Computed values

Within HSE06, monoclinic Co$_2$NiIr$_2$Al$_5$ (No. 8) is found to have a N(E) within ~0.4 eV of E$_F$ of 0.231 states/eV per atom, a DOS spin polarization near E$_F$ of 24.15 %, a largest single-site spin moment (m$_{max}$) of 1.461 μ_B and a ΔE$_{mix}$ vs. C2/m Co$_2$Ni$_3$Al$_5$ and C2/m Co$_2$Ir$_3$Al$_5$ of -88.93 meV atom⁻¹.
hexagonal BaPt$_2$In (No. 194) was studied in PBEsol, where its elastic constant C$_{44}$ equals 13.44 GPa, its Voigt-Reuss-Hill Poisson ratio ν$_{VRH}$ equals 0.321, its polycrystalline longitudinal sound velocity equals 2.996 km s⁻¹, its transverse sound velocity v$_t$ of the polycrystalline aggregate equals 1.539 km s⁻¹ and its elastic-constant Debye temperature T$_D$ equals 175.1 K.
An I-for-S substitution (site 4 of 4) in monoclinic bismuth disulfide (No. 12) (1 in 24) was studied in rVV10, where its total spin magnetic moment of the cell equals 1 μ_B and its largest single-site spin moment (m$_{max}$) equals 0.477 μ_B.
A nanosheet of Bi$_2$Sb$_2$S$_3$Te$_3$ was studied in SCAN+rVV10, where its computed largest gap near E$_F$ equals 0.229 eV and its computed energy gap between occupied and unoccupied states equals 0.229 eV.
Within r²SCAN, a neutral Ca-site vacancy in monoclinic CaLaAgSe$_3$ (No. 11) (24-atom cell, from the pure elements) is found to have a defect formation energy of 6.00 eV.
Within EAM (force field), monoclinic Co$_2$PtNi$_6$ (No. 12) is found to have an atomic volume of 11.2 A^3/atom.
Within r2SCAN+D3(BJ), a neutral Pt-site vacancy (5-fold site) in tetragonal La$_2$RuPt$_3$As$_4$ (No. 115) (30-atom cell) is found to have a N(E) within ~0.4 eV of E$_F$ of 0.520 states/eV per atom.
Neutral Se on the Te site (site 1 of 3) in triclinic HgAl$_2$SeTe$_3$ (No. 1) (35-atom cell) was studied in RS-DDH, where its computed largest gap near E$_F$ equals 1.978 eV and its computed energy gap between occupied and unoccupied states equals 1.978 eV.